Calculated properties

B19 TiAu in Pmma, +0.5% biaxial strain in the (001) plane
functional: PET-OMat-S (machine-learned potential)
lowest optical phonon at the zone centre (negative if imaginary): 68.14 cm⁻¹

intermetallic ZrPd₂ in Fddd
functional: DFT-PBEsol
lowest optical phonon at the zone centre (negative if imaginary): 42.71 cm⁻¹
electron-phonon coupling constant λ: 0.198
electrons' mean free path at 300 K: 13.81 nm

RuO2 in P42/mnm, -1.5% biaxial strain in the (110) plane
functional: hybrid DFT (HSE06)
lowest optical phonon at the zone centre (negative if imaginary): 187.0 cm⁻¹

ruthenium iridium oxide RuIrO₄ in Cmmm
functional: CHGNet 0.3.0 (machine-learned potential)
lowest optical phonon at the zone centre (negative if imaginary): -71.17 cm⁻¹

Al₄Se₃S₂ in C2/m, using the In₄Se₃S₂ cell parameters
functional: DFT-PBEsol
lowest optical phonon at the zone centre (negative if imaginary): -46.51 cm⁻¹

Al2O3 in C2/m
functional: DFT-PBEsol
lowest optical phonon at the zone centre (negative if imaginary): 63.87 cm⁻¹
mean electronic relative permittivity: 3.278
long-wavelength refractive index (mean over directions): 1.810
experiment: Al2O3 (R-3c): electronic permittivity = 3.1 (single crystal, 300 K); Al2O3 (sapphire, R-3c): refractive index = 1.7 (infrared window)

aluminum scandium indium nitride AlSc₂In₃N₆ in P3m1
functional: DFT-PBEsol
lowest optical phonon at the zone centre (negative if imaginary): 70.84 cm⁻¹
mean electronic relative permittivity: 8.907
mean lattice thermal conductivity at 300 K: 6.117 W/(m K)
lattice thermal conductivity across the c axis at 300 K: 6.940 W/(m K)
mean lattice thermal conductivity at 300 K with a single isotope of each element: 6.121 W/(m K)
long-wavelength refractive index (mean over directions): 2.985

intermetallic Mg₄Au₄Al₃Ga in P4̄3m
functional: hybrid DFT (HSE06)
lowest optical phonon at the zone centre (negative if imaginary): 71.46 cm⁻¹

KGaGeS4 in I-4, on the lattice of KGaSnS4
functional: MACE-MPA-0 (machine-learned potential)
lowest optical phonon at the zone centre (negative if imaginary): 70.70 cm⁻¹

CaAg4Sb2 in R-3m
functional: hybrid DFT (HSE06)
lowest optical phonon at the zone centre (negative if imaginary): 46.21 cm⁻¹

CdGaAlSSe3 in P1, -2% biaxial strain in the (001) plane
functional: DFT-PBEsol
lowest optical phonon at the zone centre (negative if imaginary): 64.35 cm⁻¹

intermetallic TiCoNiGa in I4̄m2, at 4 gigapascals
functional: DFT-PBEsol
lowest optical phonon at the zone centre (negative if imaginary): 169.3 cm⁻¹

Rb₂K₃AgO₂Te in Pmm2, under biaxial strain of +3% in the (100) plane
functional: DFT (r2SCAN)
lowest optical phonon at the zone centre (negative if imaginary): 46.69 cm⁻¹
mean electronic relative permittivity: 3.184
long-wavelength refractive index (mean over directions): 1.784

manganese rhodium cobalt silicide MnRhCoSi in F4̄3m
functional: MACE-MPA-0 (machine-learned potential)
lowest optical phonon at the zone centre (negative if imaginary): 191.6 cm⁻¹

barium beryllium nitride Ba₂BeN₂ in I4/mmm
functional: DFT (r2SCAN)
lowest optical phonon at the zone centre (negative if imaginary): 72.71 cm⁻¹

In₃P₂As in C2/m
functional: PET-OMAD-S (machine-learned potential)
lowest optical phonon at the zone centre (negative if imaginary): 37.37 cm⁻¹
mean lattice thermal conductivity at 300 K: 11.24 W/(m K)
mean lattice thermal conductivity at 300 K with a single isotope of each element: 11.26 W/(m K)

ZrSe₂Br₂ in C2/m
functional: rVV10
lowest optical phonon at the zone centre (negative if imaginary): 50.34 cm⁻¹

PbTe in P63/mmc
functional: DFT-PBEsol
remark: doubtful: the smearing may have much effect on the result
lowest optical phonon at the zone centre (negative if imaginary): 32.47 cm⁻¹

indium yttrium oxide InYO₂ in R3̄m
functional: hybrid DFT (HSE06)
lowest optical phonon at the zone centre (negative if imaginary): 69.63 cm⁻¹

magnesium lead zinc selenide MgPbZnSe₃ in P3m1
functional: hybrid DFT (HSE06)
lowest optical phonon at the zone centre (negative if imaginary): 16.56 cm⁻¹

Mg₃NBi in Pm3̄m, at 10 gigapascals
functional: DFT-PBEsol
lowest optical phonon at the zone centre (negative if imaginary): 168.0 cm⁻¹
mean lattice thermal conductivity at 300 K: 10.23 W/(m K)
mean lattice thermal conductivity at 300 K with a single isotope of each element: 10.56 W/(m K)

GaAlPAs in R3m
functional: GFN1-xTB (tight binding)
lowest optical phonon at the zone centre (negative if imaginary): 59.49 cm⁻¹

intermetallic Ta₂Sn in P6₃/mmc
functional: PET-OMat-S (machine-learned potential)
lowest optical phonon at the zone centre (negative if imaginary): -100.6 cm⁻¹

SnGe₃C₂ in P3m1, under biaxial strain of +1.6% in the (0001) plane
functional: PET-OMAD-S (machine-learned potential)
lowest optical phonon at the zone centre (negative if imaginary): 76.78 cm⁻¹